Calculated properties

Crystal & Space group & Theory & Atomic volume [A^3/atom] \\
\hline
orthorhombic RuRh$_2$Zn$_5$ & Pnma & r2SCAN+rVV10 & 13.3 \\
cubic Th$_3$Ni$_3$Sb$_4$ & I$\bar{4}$3d & DFT (PBE) & 22.4 \\
orthorhombic CoSi$_2$O$_5$ & Cccm & r2SCAN+U & 20.6 \\
monoclinic Rb$_3$LuCl$_6$ & P2$_1$/c & DFT (PBE) & 35.1 \\